Si at the symmetric Σ5 (210)[001] tilt GB in W (bcc), W-site substitution, solute areal density 1.11 nm⁻² by LAK + Landauer transport (remark: the same calculation in r2SCAN missed its lab check on pure metals' clean boundaries; the functionals differ widely on the added resistance; may not be converged) -> specific resistance added to the clean boundary's 0.14 fΩ m², specific resistance 1.73 fΩ m², mean electron reflection probability 56.4 %, Landauer conductance per area 0.3257 ×10¹⁵ S/m²
elementary step CH3CH2CH3* → CH3CH2CH2* + H* on the Si-terminated ZrSi2(021) surface, axes c < a < b by r2SCAN+rVV10//rev-vdW-DF2 (remark: the same calculation in rev-vdW-DF2 missed its lab check; the barrier may be too low, as DFT didn't follow the whole path) -> activation barrier from the adsorbed reactant 1.35 eV, energy of the transition state relative to the gas-phase reactant 1.04 eV
pristine (1-102) face of the α polymorph of Al2O3, ordered monolayer of the thiol C18H38S (R-SH → RS* + H*, R = octadecyl, H* on a surface anion), packing density 2.74 molecules/nm², 2 per supercell by rev-vdW-DF2 (remark: this kind of calculation missed its lab check; such changes were mostly too negative) -> change in work function on coating (the step in the vacuum level, with no band bending) 0.13 eV
α-cristobalite SiO2(101) with a single-silanol density of 4.9 nm⁻², loss peak (mostly the O-H stretch of OH bonded to Hf; the lower in wavenumber of 2 such) in the infrared difference spectrum (after less before, reacting groups only, field normal to the surface, 20 cm-1 line width) of the step Hf-O-H* + Hf(NMe2)4 → Hf-O-Hf(NMe2)3* + HNMe2 (earlier: HfCl4 binds at O-H and loses Cl as HCl, then H2O replaces the grafted group's Cl with OH, releasing HCl (three times)), A_cell = 1.6 nm² by r2SCAN+rVV10 (remark: such values missed their lab check in r2SCAN+rVV10; the product may have lower forms) -> harmonic wavenumber 3807 cm-1
amorphous InGaZnO_x (In/Ga/Zn molar ratio 3/2/1), Ga atom (bonded to 4 O; 3.73 Å from the defect) at an O vacancy holding one H (charge +1; as H on metal; the missing O was bonded to 1 In, 1 Ga and 2 Zn; nearest metals Ga at 1.9 Å, Zn at 2.3 Å, In at 2.5 Å, Zn at 2.6 Å and Ga at 3.2 Å) by r²SCAN (remark: not checked against measurements; a learned potential made the glass; includes a lasting rearrangement of the glass; without the cell's charged background, about 0.2 eV higher per unit of positive charge; with the core hole its sign may differ) -> initial-state Ga 1s binding-energy shift (relative to its element's mean in the defect-free film) 0.12 eV, initial-state Ga 1s binding-energy shift (relative to the same atom without the defect) -0.15 eV
the aqueous cleavage of the Si-O bond of Si(OH)-O at a corner of the cube Si8O12, whose other corners bear H (a cluster model of SiO2) by F⁻, 3 further explicit waters, etchant at 1 mol/L, associative path by r2SCAN-D4/SMD//B3LYP-D4 (remark: this method missed its lab check; the change with temperature is unreliable) -> log10 of the Eyring rate per bond in s⁻¹ (80 °C, 1 mol/L of etchant) 2.9
AlH(CH3)2F adsorbed on the Al/Ru-terminated RuAl(110) surface by RPBE//rev-vdW-DF2 (remark: the same calculation in rev-vdW-DF2 missed its lab check) -> formation energy (against Al(s), CH4(g), HF(g) and H2(g)) -0.66 eV
Si0.75Ge0.25(001) channel strained to Si with HfO2/SiO2 as gate dielectric, O atom (bonded to 2 Si at 1.61 to 1.63 Å with an angle of 147°; 2.5 Å from the defect's centre; 1.0 Å into the amorphous SiO2 from the Si0.75Ge0.25/SiO2 interface at the channel's upper face) at an O vacancy with added F (charge +1; at the Si0.75Ge0.25/SiO2 interface at the channel's upper face) in a stack by HSE06 ΔSCF (remark: atoms' shifts narrowly missed their lab check; one small model of the interface; the alloy is an ordered stand-in) -> core-level O 1s binding-energy shift (relative to the same atom without the defect) 0.73 eV
single Ir atom adsorbed on Au(111) by r2SCAN+rVV10 (remark: functionals disagree on its spin) -> distance to the nearest Au atom (at the easiest hop's saddle) 2.53 Å, height above the clean surface's outermost atom (at the easiest hop's saddle) 1.74 Å, Bader charge (at the easiest hop's saddle) 0.03 e, magnitude of its Hirshfeld spin moment (at the easiest hop's saddle) 1.45 μB
AlN, vacancy–Be defect pair (V_N–Be_Al), charge -1, spin 1/2, about Cs symmetry, nucleus: Al with 4 N at 1.86 to 1.91 Å, 5.86 Å from the atom with the most spin, mean of 2 alike by HSE06 -> net spin on the atom (in its Voronoi cell) 0.009 electrons, net s spin on the atom (in its PAW sphere) 0.002 electrons, net p spin on the atom (in its PAW sphere) 0.003 electrons, net d spin on the atom (in its PAW sphere) 0.001 electrons
CH3OH* → CH2OH* + H* on Mo(110) precovered with 2.9 (CH3)3CN/nm², lateral cell area: 1.75 nm² by RPBE//rev-vdW-DF2 (remark: the reactant is unbound in this method, so this means little) -> activation barrier from the adsorbed reactant 0.97 eV
the gas-phase dissociation MgH(NiPr2)⁺ → MgH⁺ + NiPr2 by ωB97M-V//ωB97X-D3(BJ) (remark: not checked against measurements) -> dissociation energy at 0 K 2.99 eV